First-principles data

PBE gives Si4SnGe3 in P-43m a formation energy of 0.08 eV per atom.
PBEsol predicts that the (010) surface of WMo4C5 in Amm2 (21.7 Å film) has a surface energy of 3.78 J/m².
PBE0@PBE predicts that the (100) surface of α-cristobalite-like CO2 in P41212 (8.0 Å film) has an ionization energy of 9.80 eV.
LDA gives a neutral Te interstitial in Hf4TaS6Te4 in P-3m1 (45-atom cell) a density of states within about 0.4 eV of the Fermi level of 0.438 states/eV per atom.
In experiments on TaC (Fm-3m), the work function is 3.8 eV. LDA gives the (110) facet of rock-salt TaC in Fm-3m (11.0 Å film) a work function of 4.14 eV.
PBEsol gives V_{As}^{0} in Li6SbAs in R-3m (32-atom cell) (remark: doubtful: the moment doesn't fit the electron count, so bands are partly filled on this k-mesh) a net spin moment of the cell of 0.836 μB and a largest spin moment on one atom of 0.012 μB.
LDA gives Sb_{Te} (site 2 of 4) in WMo3Se4Te4 in P3m1 (1 in 12) (remark: doubtful) a net spin moment of the cell of 0.492 μB and a largest spin moment on one atom of 0.098 μB.
PBEsol gives a sheet of Na2InGa3O6 (remark: doubtful: it includes the strain energy of another functional's geometry) an energy of mixing from InGaO2 and NaGaO2 as such sheets of -94.77 meV/atom.
PET-OMat-S (machine-learned potential) predicts that the (010) surface of FeCoNi in Imm2 (8.8 Å film) has a surface energy of 2.48 J/m².
r²SCAN predicts that Sb_{Te} in ZnHgSTe in Pmm2 (1 in 8) (remark: doubtful: the moment doesn't fit the electron count, so bands are partly filled on this k-mesh) has a net spin moment of the cell of 0.651 μB and a largest spin moment on one atom of 0.118 μB.
PBE predicts that the (100) facet of InGa2Al3Sb6 in C2 (13.3 Å film) has a surface energy of 0.51 J/m².
MACE-MPA-0 (machine-learned potential) predicts that B substituting for C in Nb2CN in P-6m2 (1 in 12) has a substitution energy of 0.47 eV.
PBE gives BaSrHf2O6 in P4/mmm an electron effective mass of 0.49 electron masses.
HSE06 predicts that S_{Se}^{0} (site 1 of 3) in a sheet of Sb4SSe5 (20-atom cell) has a calculated widest gap near the Fermi level of 0.913 eV and a calculated gap between filled and empty levels of 0.913 eV.
GLLB-SC gives Zr3Si3N8 in C2 an electron effective mass of 0.79 electron masses.
LAK predicts that Al4Sb3As in P-43m has an electron effective mass of 0.19 electron masses.